First-principles data

compound, symmetry, system, method, remark, result
Zn2GaAl3O8, Cm, -0.75% biaxial strain in the (001) plane, MACE-MPA-0+D3(BJ) (machine-learned potential), -, "energy relative to the unstrained cell 0.899 meV/atom; mean in-plane stress, positive in tension -1.888 GPa"
Y2Sc5N7, R-3m, +3% biaxial strain in the (0001) plane, PET-MAD-S 1.6 (machine-learned potential), -, "energy relative to the unstrained cell 26.61 meV/atom; mean in-plane stress, positive in tension 11.06 GPa"
h-BN, P63/mmc, -0.8% uniaxial strain along [11-20], rev-vdW-DF2, -, "energy relative to the unstrained cell 1.568 meV/atom; uniaxial stress, positive in tension -6.824 GPa"
Ni3Al4, C2/m, -2% uniaxial strain along [010], MEAM (force field), doubtful: it relaxed to a cell whose proportions differ from the given one's by over 8%, "energy relative to the unstrained cell 1.998 meV/atom; uniaxial stress, positive in tension -2.202 GPa"
AlB3N3P, Cm, +3% biaxial strain in the (001) plane, DFT-PBEsol, -, "energy relative to the unstrained cell 19.30 meV/atom; mean in-plane stress, positive in tension 10.16 GPa"
Ru7Co, P4/mmm, -0.8% uniaxial strain along [001], GFN1-xTB (tight binding), -, "energy relative to the unstrained cell 0.615 meV/atom; uniaxial stress, positive in tension -2.195 GPa"
Cs2LiAsI6, P4/mmm, +3% biaxial strain in the (001) plane, PET-MAD-S 1.6 (machine-learned potential), -, "energy relative to the unstrained cell 7.558 meV/atom; mean in-plane stress, positive in tension 0.981 GPa"
ordered Sn0.375Ge0.625, P3m1, +1% uniaxial strain along [1-100], GFN1-xTB (tight binding), -, "energy relative to the unstrained cell 0.508 meV/atom; uniaxial stress, positive in tension 0.618 GPa"
ordered GeS0.5Se0.5, Pm, +1% biaxial strain in the (001) plane, r2SCAN+rVV10, -, "energy relative to the unstrained cell 1.385 meV/atom; mean in-plane stress, positive in tension 0.945 GPa"
sinoite (Si2N2O), -, "+2% uniaxial strain along [001], other dimensions held", PBEsol+D3(BJ), -, "energy relative to the unstrained cell 4.355 meV/atom; uniaxial stress, positive in tension 6.014 GPa"
Ba2ZrSnO6, Fm-3m, +2.4% shear strain between [001] and [110], DFT-r2SCAN, -, energy relative to the unstrained cell 2.501 meV/atom; shear stress 2.312 GPa
PdRuSi2, P21/m, "+2% biaxial strain in the (001) plane, other dimensions held", MACE-MPA-0 (machine-learned potential), -, "energy relative to the unstrained cell 11.89 meV/atom; mean in-plane stress, positive in tension 6.312 GPa"
RbYCdN2, P222, -2.4% biaxial strain in the (100) plane, DFT-PBEsol, -, "energy relative to the unstrained cell 8.739 meV/atom; mean in-plane stress, positive in tension -2.453 GPa"
Y2Sc3N5, R-3m, -0.5% biaxial strain in the (0001) plane, PET-OMat-S+D3(BJ) (machine-learned potential), -, "energy relative to the unstrained cell 0.836 meV/atom; mean in-plane stress, positive in tension -2.137 GPa"
Sr3Ti2SnO9, P4/mmm, -2.4% uniaxial strain along [001], DFT-PBEsol, -, "energy relative to the unstrained cell 7.262 meV/atom; uniaxial stress, positive in tension -7.871 GPa"
LaLuAl2O6, Pmma, -2.4% biaxial strain in the (010) plane, SevenNet-0 (machine-learned potential), -, "energy relative to the unstrained cell 15.72 meV/atom; mean in-plane stress, positive in tension -10.18 GPa"